Calculated properties

crystal & symmetry & method & remark & highest Γ-point phonon frequency [cm-1] \\
\hline
HfTi2Ta2N5 & R-3m & PET-OMat-S (machine-learned potential) & without LO-TO splitting & 542 \\